MgRhAsO6 in P-31c; DFT-r2SCAN; bulk modulus 145 GPa
LaMn6Al6 in Imm2; DFT-r2SCAN; bulk modulus 80 GPa